Computed values

DD-RSH-CAM run on YBS₃ (C2/m) finished: calculated band gap = 2.7 eV
HISS run on germanium carbide (P4₂/mnm) finished: calculated band gap = 3.4 eV